Computed values

compound; space group; method; result
AlGaPtSc; Cmc2_1; DFT-r2SCAN; product of resistivity and electron mean free path along the least favourable axis 28.0 ×10⁻¹⁶ Ω m²
Mn3Cu3Te8; R-3m; DFT-r2SCAN; "product of resistivity and electron mean free path along the least favourable axis 20.4 ×10⁻¹⁶ Ω m²; transport spin polarization 52 %"
Mo5V6Ta; Cmmm; DFT-r2SCAN; product of resistivity and electron mean free path along the least favourable axis 8.43 ×10⁻¹⁶ Ω m²
Pd3La2Si; Fmmm; DFT-r2SCAN; product of resistivity and electron mean free path along the least favourable axis 38.2 ×10⁻¹⁶ Ω m²
RuLa3Ge; Pm; DFT-r2SCAN; "product of resistivity and electron mean free path along the least favourable axis 52.5 ×10⁻¹⁶ Ω m²; transport spin polarization 1 %"
Ru3UB2; P6/mmm; DFT-r2SCAN; "product of resistivity and electron mean free path along the least favourable axis 19.9 ×10⁻¹⁶ Ω m²; transport spin polarization -27 %"
SrY5Te6; C2/m; r2SCAN+rVV10; product of resistivity and electron mean free path along the least favourable axis 26.0 ×10⁻¹⁶ Ω m²
NiMn3Mo2; P6_3/mmc; DFT-r2SCAN; product of resistivity and electron mean free path along the least favourable axis 28.1 ×10⁻¹⁶ Ω m²
NiPrP; P6_3/mmc; DFT-r2SCAN; product of resistivity and electron mean free path along the least favourable axis 38.9 ×10⁻¹⁶ Ω m²
Y6NS5; C2/m; DFT-r2SCAN; product of resistivity and electron mean free path along the least favourable axis 23.4 ×10⁻¹⁶ Ω m²
La2PdCu5; Cmcm; DFT-r2SCAN; product of resistivity and electron mean free path along the least favourable axis 32.8 ×10⁻¹⁶ Ω m²
Zn9Ni2Ca; I4_1/amd; DFT-r2SCAN; product of resistivity and electron mean free path along the least favourable axis 15.9 ×10⁻¹⁶ Ω m²
Be2Ni3Si2; R3m; DFT-r2SCAN; product of resistivity and electron mean free path along the least favourable axis 15.2 ×10⁻¹⁶ Ω m²
Fe6AlB2; Immm; DFT-r2SCAN; "product of resistivity and electron mean free path along the least favourable axis 19.1 ×10⁻¹⁶ Ω m²; transport spin polarization 48 %"
Mn4NbTa5; P4/mmm; DFT-r2SCAN; product of resistivity and electron mean free path along the least favourable axis 25.3 ×10⁻¹⁶ Ω m²
Hf6N; P-31c; DFT-r2SCAN; product of resistivity and electron mean free path along the least favourable axis 33.2 ×10⁻¹⁶ Ω m²